rSCAN gives monoclinic AcLaTl2Te2Se2 in P2/m, monoclinic (remark: doubtful: it includes the strain energy of another functional's geometry) an energy of mixing from AcLaTl2Se4 and AcLaTl2Te4 in the P2/m structure of 31.94 meV/atom.